When the (10-10) surface of VMoF6 (R-3) (4.5 Å film) is calculated with HSE, the average nearest-neighbor distance is 1.910 Å, the separation of the film's two opposite outermost atomic planes is 4.132 Å and the minimum interatomic distance is 1.741 Å. When GaCoTaLi (110) (F-43m) (4.1 Å thick film) is calculated with r²SCAN, the average nearest-neighbor distance is 2.500 Å, the separation of the film's two opposite outermost atomic planes is 4.612 Å and the minimum interatomic distance is 2.334 Å. We ran r²SCAN on YCaSe$_2$F (100) (P4/nmm) (5.9 Å thick film) and found that its average nearest-neighbor distance is 2.527 Å, its separation of the film's two opposite outermost atomic planes is 4.724 Å and its minimum interatomic distance is 2.190 Å. When a (11-20)-cut slab of CTa$_2$ (roughly 8 Å in thickness, outermost Ta sites occupied by Cr) is calculated with GGA-PBEsol, the average nearest-neighbor distance is 2.037 Å, the thickness excluding van der Waals radii is 5.976 Å and the shortest interatomic distance between a substituted site and the remainder of the film is 1.934 Å. We ran HSE on the (110) surface of MnFe2F8 (I-42m) (10.0 Å film) (remark: not the ground state) and found that its average nearest-neighbor distance is 1.898 Å, its separation of the film's two opposite outermost atomic planes is 10.08 Å and its minimum interatomic distance is 1.762 Å. We ran GGA-PBEsol on MgBaSi (010) (Pnma) (9.5 Å thick film) and found that its average nearest-neighbor distance is 2.893 Å, its separation of the film's two opposite outermost atomic planes is 7.274 Å and its minimum interatomic distance is 2.693 Å. When AuFeLa$_3$ (010) (C2/m) (5.7 Å thick film) is calculated with r²SCAN, the average nearest-neighbor distance is 2.614 Å, the separation of the film's two opposite outermost atomic planes is 5.032 Å and the minimum interatomic distance is 2.131 Å. We ran GGA-PBEsol on the (010) surface of La6Co2N (C2/m) (7.7 Å film) and found that its average nearest-neighbor distance is 2.366 Å, its separation of the film's two opposite outermost atomic planes is 6.254 Å and its minimum interatomic distance is 2.188 Å. When a sheet of Sr2ZnO2I2 (I4/mmm) (3 layers) is calculated with HSE06+D3, the average nearest-neighbor distance is 2.562 Å, the thickness excluding van der Waals radii is 25.92 Å and the average interlayer distance d is 9.680 Å. We ran GGA-PBEsol on a (001)-cut slab of Au$_2$Ni$_4$Si$_7$ (roughly 8 Å in thickness, outermost Ni sites occupied by Pt) and found that its average nearest-neighbor distance is 2.336 Å, its thickness excluding van der Waals radii is 6.279 Å and its shortest interatomic distance between a substituted site and the remainder of the film is 2.322 Å. When Rh$_2$B (010) (Pnma) (5.7 Å thick film) is calculated with r²SCAN, the average nearest-neighbor distance is 2.067 Å, the separation of the film's two opposite outermost atomic planes is 4.183 Å and the minimum interatomic distance is 2.043 Å. We ran r²SCAN on Ga$_2$Ir$_2$Ta$_2$Zr (10-11) (R-3m) (11.1 Å thick film) and found that its average nearest-neighbor distance is 2.610 Å, its separation of the film's two opposite outermost atomic planes is 10.02 Å and its minimum interatomic distance is 2.522 Å.